DFT results

At the AM05 level, Cs2SrSnGeSe4 [Cm] shows a calculated minimum vertical band gap of 1.131 eV. At the HSE12s level, ZnPtNbLi [#216] shows a calculated minimum vertical band gap of 1.290 eV and a harmonic average of the effective mass of holes over crystal directions of 0.265 mₑ. At the WC level, LiBGeS₄ [#82] shows a calculated minimum vertical band gap of 2.850 eV. According to AM05, caesium hexafluorobromate [#166] (on the lattice of CsClF6) has a calculated minimum vertical band gap of 3.735 eV.